DFT results

HSE06 gives TaMo15 (Pm-3m) a density of states within about 0.4 eV of the Fermi energy of 0.448 states/eV per atom, a GH of 140.3 GPa, an E_VRH of 361.8 GPa, an elastic modulus C11 of 529.3 GPa, an elastic modulus C12 of 164.4 GPa and a Poisson's ratio (Voigt–Reuss–Hill average) of 0.289. PBEsol predicts that Sc4WMn5 (P4/mmm) (spins antiparallel between neighbouring (100) planes) has a density of states within about 0.4 eV of the Fermi energy of 1.333 states/eV per atom, a maximum site-projected spin moment of 2.056 μ_B and a total energy relative to the ferromagnetically initialized calculation of 50.91 meV per Mn atom.